reaction Co(Me-amd)2(g) → Co(s) + 7/2 C(s) + 2 N2(g) + 9/2 CH4(g), Me-amd: N,N'-dimethylacetamidinate / r2SCAN+rVV10//rev-vdW-DF2 (remark: this method missed its lab check, putting depositions too far uphill) / electronic contribution to the reaction energy -3.80 eV / Δ_rG at 200 °C, p_i = 1 bar for every gas -7.48 eV / Δ_rG at 300 °C, p_i = 1 bar for every gas -8.15 eV / Δ_rG at 400 °C, p_i = 1 bar for every gas -8.80 eV
Ru(0001)-p(2×2)-O (θ = 1/4, hcp sites), C atom (bonded to 3 H and C; one of 3 alike) of intact adsorbed (2,4-dimethylpentadienyl)(ethylcyclopentadienyl)ruthenium, coverage 0.99 per nm² / PBEsol ΔSCF on r2SCAN+rVV10 geometries (remark: not checked against measurements; the hole is probably overscreened in this small cell) / core-level C 1s binding-energy shift (relative to C bonded to 3 H and C in gaseous Ru(EtCp)(dmpd), C-C 1.50 Å, after adding the adsorbate-free surface's work function) -0.17 eV
Mo3Si (trimolybdenum silicide) (Pm-3n), freestanding (100) thin film (t = 0.18 nm), 1 atomic layer, both faces Mo/Si-terminated / RPBE on rescaled r2SCAN geometries (remark: not checked against measurements; partly reconstructed from the ideal cut) / energy per atom relative to the bulk crystal at 0 K (excess atoms referenced to diamond-structure Si) 2.365 eV atom⁻¹ / 0 K surface excess energy per nominal area with a diamond-cubic silicon reservoir for off-stoichiometric atoms 2.34 J/m^2
(-111)-oriented monoclinic HfO2 after surface hydroxylation (2.3 × 10¹⁴ terminal and 2.3 × 10¹⁴ bridging OH groups/cm²), Si atom (bonded to 3 H, and to O of the surface) of intact adsorbed SiH3Cl, coverage 0.76 per nm² / PBEsol ΔSCF on r2SCAN+rVV10 geometries (remark: not checked against measurements; partly dissociated, with a bond stretched by over 18%; at best metastable, as a reacted form is lower) / ΔBE(Si 2p3/2) vs. Si bonded to 3 H and Cl in SiH3Cl(g) -1.87 eV
TaN (P-62m), W migration by the interstitial mechanism / RPBE on r2SCAN geometries (remark: not checked against measurements) / migration energy in the (001) plane 2.12 eV / migration barrier in all three dimensions 2.36 eV
alpha-Al2O3 (R-3c), vacancy of O next to a vacancy of O, net spin 0 μB at charge 0 and 1 μB at charge -1 / HSE (remark: such values missed their lab check) / full width at half maximum of the emission band at 0 K for hole capture at charge -1 0.64 eV
MoC (P-6m2), Au migration by the vacancy mechanism, on C's site, paired with a vacancy of C / optB86b-vdW on r2SCAN geometries (remark: the same calculation in r2SCAN missed its lab check; an upper bound) / Q at fixed vacancy concentration 2.19 eV
atomic H adsorbed on Si-terminated NbSi2(10-12) precovered with 5.2 I per nm², 1.53 nm² cell / r2SCAN+rVV10//rev-vdW-DF2 (remark: the same calculation in rev-vdW-DF2 missed its lab check on clean surfaces) / ΔE_form, H2(g) reference -0.29 eV / adsorption energy difference from the bare surface (positive if weaker) 0.26 eV
α-cristobalite SiO2(101) surface with 4.9 single silanol groups/nm², reaction O-H* + SnMe(NMe2)3 → O-SnMe(NMe2)2* + HNMe2 (first ligand exchange), 1.63 nm² cell / RPBE//r2SCAN+rVV10 (remark: not checked against measurements) / ΔE_ads of the pre-reaction complex (negative when bound) -0.23 eV / reaction energy with reactants and products at infinite separation -0.79 eV / reaction energy from separated reactants to separated products at the most favorable site found -0.68 eV / energy change on going from infinitely separated reactants to surface-bound products, before any desorb -0.32 eV / energy of desorption of the volatile reaction product -0.47 eV
interfacial N dangling bond backed by three Ga, with F added, in HfO2/GaN(0001), 1.2 Å into the GaN from interface 2, the N face, (000-1), of GaN against HfO2 / HSE (remark: one site in one model; the site was built around H, so may be tight; a lower structure may be missing; the passivant doesn't stay bonded at the defect; the defect moves or rebonds away from this site; its depth differs with its charge; not checked against measurements) / energy gained by moving F from an interstitial site 5.1 Å into GaN to the bound site, E_F at the gap centre of GaN 2.49 eV / ΔE_b (positive if bound) with respect to F_i 5.1 Å deep in the GaN, E_F = E_CBM(GaN) 2.49 eV
the aqueous cleavage of the Si-Ge bond of Si(OH)-Ge at a corner of a ten-atom cage cut from silicon and capped with H, as on a (111) face, with Si elsewhere (a cluster model of SiGe) by HF, 3 further explicit waters, etchant at 1 mol/L, associative path / ωB97M-V/C-PCM//B3LYP-D4 (remark: this method missed its lab check; the change with temperature is unreliable; rough, as its top isn't a saddle; ωB97M-V's barriers for Ge and SiGe are far above those from measured etch rates) / log10 of the Eyring rate constant per bond (s⁻¹) at 80 °C and 1 M etchant 0.3
VSi2 (P6222), antisite disorder, long-range order parameter 0.76, where 1 is ordered and 0 random, begun with parallel moments / LDA on PBEsol geometries / DOS at E_F 0.51 states/(eV atom) / energy per atom relative to the perfect crystal 0.215 eV atom⁻¹
clean Rh(111), C atom (in CH3; bonded to 3 H, and to 3 Rh of the surface; one of 2 alike) of the adsorbed product of the step AlMe2* → AlMe* + Me* (earlier: AlMe3 monomer dissociates at its bond to Me), coverage 1.01 per nm² / PBEsol ΔSCF on r2SCAN+rVV10 geometries (remark: its lab check passed, but had no case like this; the product may have lower forms) / C 1s core-level binding energy relative to E_F (calibrated against one experimental peak) 284.17 eV
CH3C(CH3)CH3(ads) → CH3C(CH2)CH3(ads) + H(ads) on RuAl(110) with mixed Al/Ru termination / harmonic transition-state theory on RPBE//rev-vdW-DF2 / log₁₀(k_−1/s⁻¹), reverse step, per site with θ = 1 for each reacting adsorbate, T = 300 °C 5.5
reaction HF + Hf(OH)3(OHfF3) → HfF4 + Hf(OH)4 in aqueous solution, undissociated molecules at 1 mol/L in pure water, no explicit solvent / PBE0-D3(BJ)/SMD//B3LYP-D4 (remark: checked against only a few measurements; the continuum hydrates HF too weakly) / ΔG of reaction (25 °C) -28.8 kJ/mol
gaseous MoH2Cl2, name: dichlorodihydridomolybdenum / binary-encounter-Bethe (BEB) theory on G0W0 levels//ωB97X-D3(BJ) (remark: not checked against measurements) / total ionization cross section at an incident electron energy of 70 eV 12.9 Å² / total ionization cross section at an incident electron energy of 100 eV 12.3 Å² / total ionization cross section at an incident electron energy of 200 eV 9.59 Å² / total ionization cross section at an incident electron energy of 500 eV 5.54 Å² / total ionization cross section at an incident electron energy of 1000 eV 3.33 Å²
ferroelectric orthorhombic (Pca2_1) Hf0.5Zr0.5O2 (001) film sandwiched between short-circuited LaO-terminated LaNiO3(001) electrodes, 8 cation planes thick, ordered alloy, cubic perovskite LaNiO3 strained to fit the film, abrupt single-domain model, polarization counted from cubic fluorite / r2SCAN+rVV10 (remark: the same calculation in HSE06 missed its lab check; the electrode is strained by up to 6.2%; an electrode reconstructed) / conduction-band offset from the electrode Fermi level (P away from the interface) 2.95 eV / electron barrier Φ_e at the interface with positive bound polarization charge 2.57 eV / Φ_p (P pointing away from the interface) 1.62 eV / E_F − E_V at the interface that the polarisation points towards 2.00 eV
the reaction Cu(hfac)(cod)* → Cu(cyclo[CH2CH2CHCHCH2CHCHCH])(hfac)* + H* on Al-terminated θ-CuAl2(001) precovered with 3.8 CH3 per nm², 1.83 nm² cell, cod: 1,5-cyclooctadiene, hfac: hexafluoroacetylacetonate / rev-vdW-DF2 (remark: this method missed its lab check on clean surfaces' barriers; the surface itself rearranges; the search may have missed a lower arrangement of the layer; the clean surface's value is doubtful) / change in apparent activation energy relative to the clean surface, both measured from the gas phase 0.32 eV
Al(C2H5)2Cp adsorbed on Al-terminated Ni2Al3(10-11) / rev-vdW-DF2 (remark: this method missed its lab check on binding energies; an adsorbate's ring lies on the surface, and has nearly left its metal; some starts fell apart, so it may be short-lived) / Gibbs adsorption energy within the harmonic approximation at 200 °C and 10 Pa -0.65 eV / Gibbs adsorption energy within the harmonic approximation at 300 °C and 10 Pa -0.35 eV / Gibbs adsorption energy within the harmonic approximation at 400 °C and 10 Pa -0.05 eV
MFM capacitor at V = 0 (film: Pca21 Hf0.5Zr0.5O2 (001), both electrodes: RuO2 (100) with O termination), 8 cation planes thick, ordered alloy, rutile RuO2 strained to fit the film, abrupt single-domain model, polarization counted from cubic fluorite, polarized from bottom to top, with one O moved from the film's outermost layer into the electrode at the top interface, one per 79 Å², neutral cell, planes counted from the interface that the polarization points away from / r2SCAN+rVV10 (remark: not checked against measurements; the film became distorted at an interface) / energy shift of the bands in cation layer 1 upon defect formation (E_F set to zero) -0.08 eV
ligand-exchange pathway from Pt(CH2CHCH2)2 + GeH4 to PtH(CH2CHCH2) + GeH3CH2CHCH2 in the gas phase / transition-state theory with Eckart tunneling on r2SCAN-D4//ωB97X-D3(BJ) (remark: not checked against measurements) / base-10 logarithm of the limiting high-pressure rate constant k_∞ in cm³ molecule⁻¹ s⁻¹ at 100 °C -23.8 / base-10 logarithm of the limiting high-pressure rate constant k_∞ in cm³ molecule⁻¹ s⁻¹ at 200 °C -21.5 / base-10 logarithm of the limiting high-pressure rate constant k_∞ in cm³ molecule⁻¹ s⁻¹ at 300 °C -20.1 / base-10 logarithm of the limiting high-pressure rate constant k_∞ in cm³ molecule⁻¹ s⁻¹ at 400 °C -19.0
monoclinic zirconia (P21/c), point defect N_i, net spin 1 μB at charge -2 and 0 μB at charge -3 / DD-r2SCAN (remark: one charge is never the lowest (negative U); such values missed their lab check) / emission linewidth at 0 K for electron capture by the -2 charge state 0.49 eV
gaseous Rh(C2H4)(CO), name: carbonyl(ethylene)rhodium / binary-encounter-Bethe (BEB) theory on G0W0 levels//ωB97X-D3(BJ) (remark: not checked against measurements) / maximum total electron-impact ionization cross section 16.3 Å² / incident electron energy at maximum ionization cross section 76 eV
interstitial C near the SiO2/4H-SiC interfaces on both polar faces (model 3), 0.6 Å into the amorphous SiO2 from interface 2, the C face, (000-1), of 4H-SiC against SiO2, bonded to 1 C + 1 O at charge +2, bonded to 1 C + 1 H + 2 Si at charge -2 / HSE (remark: one site in one model) / net spin moment of the cell at charge 0 0.00 Bohr magnetons / minimum bond length at the C atom (C–O bond), charge state 0 1.238 Å / atomic charge of C in the intrinsic atomic orbital basis, charge state 0 0.05 e